Calculated properties

1. dissociative attachment process e + SnClI → I + SnCl⁻ in the gas phase: CCSD(T)//ωB97X-D3(BJ) (remark: not checked against measurements) thermochemical onset at 0 K 1.28 eV
2. gas-phase dissociative electron attachment e⁻ + AlMeCl → AlCl⁻ + CH3: ωB97M-V//ωB97X-D3(BJ) (remark: not checked against measurements) thermochemical onset at 0 K 1.32 eV
3. the gas-phase dissociative ionization e⁻ + PhNO2 → C6H4NO2⁺ (SMILES O=[N+]([O-])c1[c]cccc1) (rearranged) + H + 2 e⁻, parent molecule: nitrobenzene: r²SCAN-D4//ωB97X-D3(BJ) thermochemical onset at 0 K 12.28 eV
4. the gas-phase ion-pair formation e⁻ + 1,4-C6H4(NH2)2 → C6H6N⁺ (SMILES Nc1cc[c]cc1) + NH2⁻ + e⁻, parent molecule: 1,4-diaminobenzene: B2GP-PLYP-D3(BJ)//ωB97X-D3(BJ) (remark: not checked against measurements) thermochemical onset at 0 K 11.40 eV
5. H-atom loss on electron ionization of gaseous CH2Cl (products: CHCl⁺ + H + 2 e⁻): ωB97M-V//ωB97X-D3(BJ) (remark: not checked against measurements) thermochemical onset at 0 K 13.44 eV
6. reaction CH2=CF(g) + e⁻ → CH2C(g) + F⁺(g) + 2e⁻, parent molecule: 1-fluorovinyl radical: CCSD(T)//ωB97X-D3(BJ) (remark: not checked against measurements) thermochemical onset at 0 K 21.16 eV
7. gas-phase dissociative ionization e⁻ + GeCl2(NCMe) → GeCl2⁺ + MeCN + 2 e⁻, NCMe: acetonitrile: B2GP-PLYP-D3(BJ)//ωB97X-D3(BJ) (remark: not checked against measurements) thermochemical onset at 0 K 10.59 eV
8. gas-phase dissociative ionization e⁻ + MoCp2Cl → MoCpCl⁺ + Cp + 2 e⁻: PBE0-D3(BJ)//ωB97X-D3(BJ) (remark: not checked against measurements) thermochemical onset at 0 K 9.99 eV
9. gas-phase ion-pair formation e⁻ + AlMe(tBu) → AlMe⁺ + tBu⁻ + e⁻: ωB97M-V//ωB97X-D3(BJ) (remark: not checked against measurements) thermochemical onset at 0 K 9.07 eV
10. gas-phase dissociative ionization e⁻ + SiH3(iBu) → SiH2(iBu)⁺ + H + 2 e⁻: PBE0-D3(BJ)//ωB97X-D3(BJ) (remark: not checked against measurements) thermochemical onset at 0 K 10.47 eV
11. the gas-phase dissociative electron attachment e⁻ + GaH2Br → GaHBr + H⁻: CCSD(T)//ωB97X-D3(BJ) (remark: not checked against measurements) thermochemical onset at 0 K 2.60 eV
12. gas-phase ion-pair formation e⁻ + HfEtCl → HfEt⁺ (rearranged) + Cl⁻ + e⁻: ωB97M-V//ωB97X-D3(BJ) (remark: not checked against measurements; the spin-orbit correction may lower a closed shell slightly too much; spin-contaminated) thermochemical onset at 0 K 7.95 eV
13. gas-phase dissociative electron attachment e⁻ + SeMe(CF3) → Se(CF3)⁻ + CH3: B2GP-PLYP-D3(BJ)//ωB97X-D3(BJ) (remark: not checked against measurements) thermochemical onset at 0 K -0.16 eV
14. gas-phase EI fragmentation pathway COS + e⁻ → CS + O⁺ + 2e⁻: r²SCAN-D4//ωB97X-D3(BJ) (remark: not checked against measurements) thermochemical onset at 0 K 21.03 eV
15. the gas-phase ion-pair formation e⁻ + Zr(allyl)Cl3 → ZrCl3⁻ + allyl⁺ + e⁻: r²SCAN-D4//ωB97X-D3(BJ) (remark: not checked against measurements; a ground state's spin is unsure) thermochemical onset at 0 K 9.59 eV
16. O⁻ production by DEA to gas-phase CO(OH)2 with C(OH)2 as the neutral fragment, parent molecule: carbonic acid: PBE0-D3(BJ)//ωB97X-D3(BJ) (remark: not checked against measurements) thermochemical onset at 0 K 5.44 eV
17. the gas-phase ion-pair formation e⁻ + CHBrI2 → CBrI2⁺ + H⁻ + e⁻: PBE0-D3(BJ)//ωB97X-D3(BJ) (remark: not checked against measurements) thermochemical onset at 0 K 10.72 eV
18. the gas-phase dissociative ionization e⁻ + AlMe(OMe) → AlMe + OCH3⁺ (rearranged) + 2 e⁻: CCSD(T)//ωB97X-D3(BJ) (remark: not checked against measurements) thermochemical onset at 0 K 10.52 eV
19. gas-phase dissociative ionization e⁻ + BMe2(CH2tBu) → BMe(CH2tBu) + CH3⁺ + 2 e⁻: ωB97M-V//ωB97X-D3(BJ) (remark: not checked against measurements) thermochemical onset at 0 K 14.11 eV
20. gas-phase dissociative electron attachment e⁻ + AlMeBr2 → AlMeBr⁻ + Br: B2GP-PLYP-D3(BJ)//ωB97X-D3(BJ) (remark: not checked against measurements) thermochemical onset at 0 K 2.78 eV
21. formation of rearranged GeH(AsH3)⁻ and neutral H by DEA to GeH2(AsH3) in the gas phase: ωB97M-V//ωB97X-D3(BJ) (remark: not checked against measurements) thermochemical onset at 0 K 0.29 eV
22. dissociative attachment process e + MoCl2 → Cl + MoCl⁻ in the gas phase: CCSD(T)//ωB97X-D3(BJ) (remark: not checked against measurements; a ground state's spin is unsure) thermochemical onset at 0 K 2.69 eV
23. gas-phase dissociative ionization e⁻ + GeH3(OMe) → GeH2(OMe)⁺ + H + 2 e⁻: ωB97M-V//ωB97X-D3(BJ) (remark: not checked against measurements) thermochemical onset at 0 K 10.73 eV
24. dissociative attachment process e + ICN → N + CI⁻ in the gas phase, parent molecule: cyanogen iodide: B2GP-PLYP-D3(BJ)//ωB97X-D3(BJ) (remark: not checked against measurements) thermochemical onset at 0 K 6.60 eV